DFT results

Q: What does harmonic transition-state theory on rev-vdW-DF2 give for the reaction Ru(tmm)* → Ru* + tmm* on Ru(10-11) (tmm: trimethylenemethane) (remark: this method missed its lab check on barriers; an earlier saddle may be higher)?
A: The log10(k<sub>f</sub>/s⁻¹) at 200 °C is 9.9, the log10(k<sub>f</sub>/s⁻¹) at 300 °C is 10.4, the log10(k<sub>f</sub>/s⁻¹) at 400 °C is 10.8 and the log10 of the reverse rate constant in s⁻¹ at 300 °C, per site at unit coverages is 9.3.

Task: estimate the harmonic transition-state theory on RPBE//rev-vdW-DF2 result for the reaction MoO(acac)* → MoO* + acac* on Mo(111) (acac: acetylacetonate) (remark: only an estimate, as no saddle converged).
Answer: log10(k<sub>f</sub>/s⁻¹) at 200 °C 5.9, log10(k<sub>f</sub>/s⁻¹) at 300 °C 7.2, log10(k<sub>f</sub>/s⁻¹) at 400 °C 8.2 and log10 of the reverse rate constant in s⁻¹ at 300 °C, per site at unit coverages 4.7